First-principles data

(111)-oriented diamond with hydrogen termination (one H per topmost C), band of the umbrella of CH3 bonded to N (mixed with the antisymmetric deformation of CH3 bonded to N; 6 modes per cell) at the reacting site after the step C-H* + Hf(NMe2)4 → C-Hf(NMe2)3* + HNMe2, in-plane cell area of 0.9 nm² | rev-vdW-DF2 (remark: the product may have lower forms) | intensity-weighted mean harmonic frequency: 1400 cm^-1
a-InGaZnO4 terminated by OH at an areal density of 6.9 nm⁻², band of the O-H stretch of hydrogen-bonded OH bonded to Ga and In (one mode per cell) at the reacting site before the step O-GaMe2* + H2O → O-GaMe(OH)* + CH4 (earlier: GaMe3 binds at O-H and loses Me as CH4), in-plane cell area of 1.2 nm² | rev-vdW-DF2 (remark: such values missed their lab check in r2SCAN+rVV10; one small patch, and a learned potential made the glass) | harmonic wavenumber: 3260 cm^-1
clean Ir(111), band of the symmetric N-C stretch of CH3 bonded to N (one mode per cell) at the reacting site after the step SiMe3* → SiMe2* + Me* (earlier: SiMe3(NMe2) dissociates at its bond to NMe2), in-plane cell area of 1.0 nm² | rev-vdW-DF2 (remark: such values missed their lab check in r2SCAN+rVV10; the product may have lower forms) | harmonic wavenumber: 891 cm^-1
w-AlN, Zr_Al-Si_Al, charge 0, C1 symmetry, local vibrational mode: the only one, mainly a stretch of N-Si | PBEsol at r²SCAN's lattice (remark: may lie within the host's longitudinal optical band) | harmonic wavenumber: 899 cm^-1
MgO [Fm-3m], B on Mg's site next to a vacancy of O, charge +1, Cs symmetry, local vibrational mode: the 2nd highest of 2 | PBEsol at r²SCAN's lattice (remark: its lab check passed, but had no case like this) | harmonic wavenumber: 926 cm^-1
α-cristobalite SiO2(101) with 4.9 single silanols per nm², band of the O-H stretch of weakly hydrogen-bonded OH bonded to Si (one mode per cell) at the reacting site before the step Si-O-H* + HfCl4 → Si-O-HfCl3* + HCl (earlier: SiCl4 binds at O-H and loses Cl as HCl, then H2O replaces the grafted group's Cl with OH, releasing HCl (three times)), 1.6 nm² cell | rev-vdW-DF2 (remark: such values missed their lab check in r2SCAN+rVV10) | harmonic wavenumber: 3616 cm^-1
α-GaN, Be_i-Cd_Ga, charge +1, C1 but nearly Cs symmetry, local vibrational mode: the 2nd highest of 7 | DFT-r2SCAN | harmonic wavenumber: 824 cm^-1
hexagonal La2O3 [P-3m1, no. 164], Zr_La-N_O, charge +3, at a 4-fold site of O, C1 symmetry, local vibrational mode: the only one found about its light atoms, mainly a stretch of O-N | RPBE at r²SCAN's lattice (remark: its lab check passed, but had no case like this) | harmonic wavenumber: 1024 cm^-1
clean Ru(0001), band of the antisymmetric C-H stretch of CH3 bonded to Si (2 modes per cell) at the reacting site before the step SiMe3* → SiMe2* + Me* (earlier: SiMe3(NMe2) dissociates at its bond to NMe2), in-plane cell area of 1.0 nm² | rev-vdW-DF2 (remark: such values missed their lab check in r2SCAN+rVV10) | intensity-weighted mean harmonic frequency: 2999 cm^-1
β-phase Si3N4 (0001) surface with areal densities of 6.0 NH2/nm² and 6.0 NH/nm², band of the Si-N stretch of NH2 bonded to Hf and Si (4 modes per cell) at the reacting site before the step N-H* + N-HfCl3* → (N)2HfCl2* + HCl (earlier: HfCl4 binds at N-H and loses Cl as HCl), in-plane cell area of 1.5 nm² | rev-vdW-DF2 (remark: such values missed their lab check in r2SCAN+rVV10) | intensity-weighted mean harmonic frequency: 778 cm^-1
2H-S2W, H_i-Ta_W, 2H polytype, at the measured lattice, charge 0, C2v symmetry, local vibrational mode: the highest of 4 | RPBE | harmonic wavenumber: 1618 cm^-1
hydroxylated α-Al2O3(0001) surface with 15.3 bridging OH groups per nm², band of the symmetric Hf-O stretch of OH bonded to Hf (mixed with the bend of OH bonded to Hf; antisymmetric Al-O stretch of OH bonded to two Al; one mode per cell) at the reacting site after the step O-H* + O-Hf(OH)3* → (O)2Hf(OH)2* + H2O (earlier: HfCl4 binds at O-H and loses Cl as HCl, then H2O replaces the grafted group's Cl with OH, releasing HCl (three times)), in-plane cell area of 1.4 nm² | r²SCAN+rVV10 (remark: such values missed their lab check in r2SCAN+rVV10; the product may have lower forms; less sure, as it couples to atoms that were held) | harmonic wavenumber: 615 cm^-1
otherwise H-covered Ge(110), band of the Ge-H stretch of GeH bonded to three Ge (2 modes per cell) at the reacting site after the step B2H6(g) → BH3* + BH3(g) (at two bonded surface atoms (bare Ge and bare Ge)), 1.4 nm² cell | r²SCAN+rVV10 (remark: the product may have lower forms) | intensity-weighted mean harmonic frequency: 2056 cm^-1 | anharmonic frequency (Morse estimate): 1975 cm^-1 | harmonic freq. (deuterated, H → D): 1464 cm^-1
clean Mo(110), band of the rock of CH3 bonded to N (mixed with the antisymmetric N-C stretch of CH3 bonded to N; the 4th highest in wavenumber of 4 such; one mode per cell) at the reacting site after the step SiMe3(NMe2) → SiMe3* + NMe2*, in-plane cell area of 1.1 nm² | rev-vdW-DF2 (remark: such values missed their lab check in r2SCAN+rVV10; the product may have lower forms) | harmonic wavenumber: 995 cm^-1
4H-SiC(0001), with one H on each top Si atom, gain peak (mostly the antisymmetric deformation of CH3 bonded to N; the higher in wavenumber of 2 such) in the infrared difference spectrum (after less before, reacting groups only, field normal to the surface, 20 cm-1 line width) of the step Si-H* + Hf(NMe2)4 → Si-Hf(NMe2)3* + HNMe2, 1.0 nm² cell | r²SCAN+rVV10 (remark: the product may have lower forms) | harmonic wavenumber: 1507 cm^-1
hydroxylated (-111)-oriented monoclinic ZrO2 surface with 4.5 × 10¹⁴ bridging OH/cm², band of the O-H stretch of OH bonded to Hf and two Zr (one mode per cell) at the reacting site after the step O-H* + O-HfCl3* → (O)2HfCl2* + HCl (earlier: HfCl4 binds at O-H and loses Cl as HCl), in-plane cell area of 1.3 nm² | r²SCAN+rVV10 (remark: such values missed their lab check in r2SCAN+rVV10; the product may have lower forms) | harmonic wavenumber: 3724 cm^-1 | anharmonic frequency (Morse estimate): 3537 cm^-1 | harmonic freq. (deuterated, H → D): 2709 cm^-1